Compound & Symmetry & Case & Method & Remark & Result & measured \\
\hline
Ga2SSeTe(010) slab & Cc, no. 9 & film 13.7 angstroms in thickness & HSE06 & - & conduction band minimum below the vacuum level 4.24 eV & - \\
Pd2InSb & P-6m2, no. 187 & gallium substitutional on antimony, 1/8 substitution & LDA & - & average DOS within approximately ±0.4 eV of the Fermi level 0.477 states/eV per atom & - \\
Rh3Co4(11-20) slab & R-3m, no. 166 & film 3.9 angstroms in thickness & PBEsol & - & net magnetization 1.32 μB/atom & - \\
In4GaP5 & I-4 & Al substituting for In, 6.25% Al & HSE06 & - & calculated width of the largest electronic gap close to EF 1.700 eV; calculated energy gap between occupied and unoccupied states 1.700 eV & undoped Ga0.2In0.8P (alloy, F-43m): band gap = 1.54 eV (single crystal, 300 K, direct, absorption) \\
Sc4AsTe2Se2 & C2/m, no. 12 & - & BEEF-vdW & - & average DOS within approximately ±0.4 eV of the Fermi level 0.416 states/eV per atom; E_mix (ref. Sc4AsSe4 and Sc4AsTe4, both I4/m) 20.10 meV atom⁻¹ & - \\
Mg3GeSi4N8 & C2 & neutral Si vacancy (site 1 of 3), 32-atom cell, from the pure elements & MACE-MPA-0 (machine-learned potential) & - & defect formation energy 5.02 eV & - \\
Ir5Rh4(001) slab & Immm, no. 71 & film 17.1 angstroms in thickness & HSE06 & - & E_vac − EF 5.59 eV & - \\
Ta5MoMn2Ga4C4 & Cm, no. 8 & dopants far apart & HSE06 & - & average DOS within approximately ±0.4 eV of the Fermi level 0.262 states/eV per atom; spin polarisation of the electronic states near the Fermi level -16.04 %; total magnetic moment per cell 10.79 μB; largest single-site spin moment (m_max) 3.101 μB & - \\
LaHfNO2 & I212121, no. 24 & sulfur substitutional on nitrogen, 1/6 substitution & PET-OMat-S (machine-learned potential) & - & substitution energy E_sub 0.83 eV & - \\
K2CaSn2S4(010) slab & C2/m, no. 12 & film 6.0 angstroms in thickness & r2SCAN & - & calculated band gap Eg 2.16 eV & - \\
InSbSe & Cm, no. 8 & nanosheet, layer count 1 & HSE03 & - & calculated band gap Eg 1.85 eV & - \\
InGa3TeSe3 & Cm, no. 8 & - & rVV10 & - & E_f -0.45 eV/atom & - \\
LaPtInGa2 & P4/nmm, no. 129 & - & PBEsol & - & atomic volume 21.0 Å3/atom & - \\
Y3PSb2(100) slab & I4/mmm, no. 139 & film 6.3 angstroms in thickness & HLE17 & - & average DOS within approximately ±0.2 eV of the Fermi level 0.437 states/eV per atom & - \\
W2MoCrC3N & P1, no. 1 & - & PBEsol+DMFT & - & maximum dynamically screened moment of a d shell in the paramagnetic state 0.119 μB; instantaneous d-shell moment (maximum over sites) 1.881 μB; quasiparticle mass renormalisation 1.089 & - \\
SrCo2Al9 & P6/mmm & Fe substituting for Co, 1 in 4 & HISS & - & average DOS within approximately ±0.4 eV of the Fermi level 0.181 states/eV per atom & - \\
VSn2S4Se2 & C2/m, no. 12 & nanosheet, 2-layer stack & HSE06+D3(BJ) & - & net magnetization 0.11 μB/atom & - \\
Pd4Ag & R-3m, no. 166 & neutral palladium vacancy (next to 12 Pd), 35-atom simulation cell & r2SCAN & - & mean outward NN displacement Δr around the defect -0.047 Å; largest host-atom relaxation distance 0.065 Å & - \\
ordered Ni2Ge0.5Si0.5(100) slab & Pmn21, no. 31 & film 3.7 angstroms in thickness & PBEsol & - & average DOS within approximately ±0.2 eV of the Fermi level 0.981 states/eV per atom & - \\
Nb2W2S5Te3 & Cm, no. 8 & phosphorus substitutional on sulfur (site 2 of 5), 1/10 substitution & LDA & doubtful: the cells may differ in a second way, such as a distortion that only some of them made, so their differences needn't come from the stated change & average DOS within approximately ±0.4 eV of the Fermi level 0.487 states/eV per atom & - \\
AlInGa3P5 & Cm, no. 8 & - & optB88-vdW & doubtful: it includes the strain energy of another functional's geometry & E_mix (ref. In2Ga3P5 and Al2Ga3P5, both Imm2) 2.701 meV atom⁻¹ & - \\
Ta2CN & P3m1 & (11-20) surface, 6.5 Å film & r2SCAN & - & average DOS within approximately ±0.2 eV of the Fermi level 0.313 states/eV per atom & - \\
hexagonal Ge2Bi2Te5 & P-3m1 & neutral Te vacancy (next to 3 Ge), 36-atom cell, from the pure elements & SCAN+rVV10 & doubtful: it includes the strain energy of another functional's geometry & defect formation energy 2.02 eV & - \\
RbInPo(001) slab & Cmcm, no. 63 & film 5.5 angstroms in thickness & TM & doubtful: it includes the strain energy of another functional's geometry & surface energy 0.31 J/m² & - \\